DFT results

We ran OFR2 on a magnesium dopant on a scandium site in NiAs-type ScTe (12.5% Mg substitution) and found that its N(E) within ~0.4 eV of E_F is 0.711 states/eV per atom.
When Ag substituting for Ti in TiNbCo4Al2 (P-4m2) (1 in 4) is calculated with HSE12s, the N(E) within ~0.4 eV of E_F is 0.499 states/eV per atom.
We ran MS-B86bl on Ta7Ru6B8 (P6/m) and found that its N(E) within ~0.4 eV of E_F is 0.372 states/eV per atom.
We ran DFT-HSE06 on a bromine dopant on a tellurium site in CoTe (P4/nmm) (1/16 substitution) and found that its N(E) within ~0.4 eV of E_F is 0.532 states/eV per atom.
When Pb2TiNbO6 (Fm-3m) is calculated with SCAN+rVV10, the N(E) within ~0.4 eV of E_F is 0.281 states/eV per atom.
We ran DFT-r2SCAN on Ti3MnPd4 (P4/mmm) and found that its N(E) within ~0.4 eV of E_F is 0.581 states/eV per atom.
We ran DFT-PBEsol on Cr3HfTi2N6 (P3m1) and found that its N(E) within ~0.4 eV of E_F is 0.457 states/eV per atom, its spin polarisation near the Fermi level is 15.30 % and its maximum local spin moment is 2.153 μB.
When an yttrium dopant on an indium site (11-fold site) in Pt2In3 (P-3m1) (1/18 substitution) is calculated with DFT-r2SCAN, the N(E) within ~0.4 eV of E_F is 0.247 states/eV per atom.
We ran r2SCAN+rVV10 on a neutral cobalt-site vacancy (14-fold site) in FeCo3Al2 (P4/mmm) (24-site supercell) (remark: doubtful) and found that its N(E) within ~0.4 eV of E_F is 0.296 states/eV per atom, its spin polarisation near the Fermi level is 3.11 %, its total spin magnetic moment of the cell is 19.39 μB and its maximum local spin moment is 3.056 μB.
When a neutral americium-site vacancy in fluorite-type AmO2 (24-site supercell) is calculated with PBEsol+U (remark: doubtful), the N(E) within ~0.4 eV of E_F is 0.369 states/eV per atom and the spin polarisation near the Fermi level is 98.67 %.
When KCr4O8 (I4/m) is calculated with DFT-PBEsol, the N(E) within ~0.4 eV of E_F is 0.346 states/eV per atom, the spin polarisation near the Fermi level is 99.32 % and the maximum local spin moment is 1.964 μB.
When Rh2NiInC (P4/mmm) is calculated with WC, the N(E) within ~0.4 eV of E_F is 0.608 states/eV per atom.
When ordered NbWS2.5Se1.5 (P1) is calculated with r2SCAN-L, the N(E) within ~0.4 eV of E_F is 0.384 states/eV per atom.
We ran HSE12s on SnSeTe (Pnma) and found that its N(E) within ~0.4 eV of E_F is 0.096 states/eV per atom.
When a silver dopant on a magnesium site in CaMgGa2 (P4/mmm) (1/8 substitution) is calculated with vdW-DF-cx, the N(E) within ~0.4 eV of E_F is 0.336 states/eV per atom.
We ran AM05 on HfNiZn11 (P-1) and found that its N(E) within ~0.4 eV of E_F is 0.320 states/eV per atom.